Computed values

Within HSE06, C22H28K2O14 in #2 is found to have a calculated direct gap Eg^dir of 3.95 eV and a calculated Eg^SOC of 3.95 eV.
Within HSE06, Ba2CrHO3 in Immm is found to have a calculated direct gap Eg^dir of 2.51 eV.